First-principles data

Calculations on the recoil ejection of SiH2 from the surface of initially bare Si(100), with buckled dimers (p(2×2)), then modified (added H: 10.2 per nm²) (kick along the outward normal to the group SiH2 as a whole, which has 2 Si-Si bonds to the surface and whose Si lies 1.27 Å below the highest atom, 1.18 nm² cell at 0 K) with RPBE on r2SCAN geometries (remark: the same calculation in r2SCAN missed its lab check on differences between elements' cohesive energies) yield a neutral SiH₂ removal energy at frozen geometry of 4.39 eV.